{"formula": "monoclinic CrW3O12", "sg": "Cm, No. 8", "case": "pressurized to 5 GPa", "xc": "DFT (PBEsol)", "calculated band gap Eg [eV]": 1.16}
{"formula": "trigonal Si3P4", "sg": "P31c, No. 159", "xc": "PET-OMat-S (machine-learned potential)", "bulk modulus K [GPa]": 63}